Computed values

crystal  symmetry  method  result
cubic MgNiIrAl  F-43m  r2SCAN  mean atomic volume 13.3 Å3/atom
monoclinic LaAu<sub>11</sub>Zn  C2/m  r2SCAN  formation enthalpy -0.29 eV/atom